| Compound | Space group | Functional | Remark | Maximum zone-center phonon frequency (no LO-TO splitting) [1/cm] |
|---|---|---|---|---|
| FeGaO3 | P63/mmc | HSE06 | not the ground state; without LO-TO splitting | 681 |
| Ti3WCN3 | P4/mmm | SevenNet-l3i5 (machine-learned potential) | without LO-TO splitting | 549 |